Calculated properties

cubic ZnS (110) with a CeO2 (110) overlayer
functional: r²SCAN+rVV10
work of separation W_sep: 1.25 J m⁻²
minimum atom–atom distance between film and substrate: 1.97 Å
dipole potential step across the interface: -2.53 eV

BEr2Ir6 [Fm-3m], (311) slab
functional: GGA-PBEsol
surface energy: 2.78 J m⁻²

CdBr2 (0001) grown on Cu2HgSiSe4 (010)
functional: r²SCAN+rVV10 with HSE06 band edges
valence band step from Cu2HgSiSe4 to CdBr2: -2.33 eV
conduction band step from Cu2HgSiSe4 to CdBr2: 0.513 eV

C2PaY [I41/amd]
functional: r2SCAN meta-GGA
bulk elastic modulus: 155 GPa

TaS2 (0001) with an Al (111) overlayer
functional: r²SCAN+rVV10
work of separation W_sep: 1.12 J m⁻²
minimum atom–atom distance between film and substrate: 2.48 Å
contact potential V_c: -1.92 eV

NaAlF4 (010) grown on ScNbO4 (110)
functional: r²SCAN+rVV10 with HSE06 band edges
valence band step from ScNbO4 to NaAlF4: -2.68 eV
conduction band step from ScNbO4 to NaAlF4: 1.48 eV

TeO3 (tellurium(VI) oxide) [Im-3]
functional: r²SCAN+rVV10
mass density: 6.09 g/cm^3
energy above the lowest-energy combination of other phases: 48 meV/atom
E_coh: 3.73 eV atom⁻¹
lab value: TeO3 (amorphous, α): density = 5.075 g/cm³ (289 K)

monolayer antimonene on Ta2Se
functional: r²SCAN+rVV10 with HSE06 band edges
remark: this method failed a lab check: a barrier's change between two contacts, against spectra
Schottky barrier height for electrons: 0.545 eV
Schottky barrier height for holes: 0.924 eV

KDyS2 (0001) with a LiI (100) overlayer, fit 3
functional: r²SCAN+rVV10
work of separation W_sep: 0.159 J m⁻²
minimum atom–atom distance between film and substrate: 3.53 Å
dipole potential step across the interface: 0.233 eV

Nb3Si (110) with an Ag (111) overlayer
functional: r²SCAN+rVV10
work of separation W_sep: 3.14 J m⁻²
minimum atom–atom distance between film and substrate: 2.81 Å
contact potential V_c: -0.0875 eV

bilayer with PtSeS on top of ZrSSe
functional: r²SCAN+rVV10 with HSE06 band edges
remark: this method failed a lab check: barrier for holes
valence band step from PtSeS to ZrSSe: 0.388 eV

interface of Ge with Mg0.875Cd0.125S, coherently strained to (110)-oriented GaAs
functional: HSE06 + spin-orbit coupling
valence band step from Mg0.875Cd0.125S to Ge: 2.98 eV
calculated E_g(Ge): 0.711 eV
calculated E_g(Mg0.875Cd0.125S): 4.06 eV